DFT results

SnGe3O8 [No. 65] by HSE06 hybrid DFT → cell volume per atom 10 Å³ per atom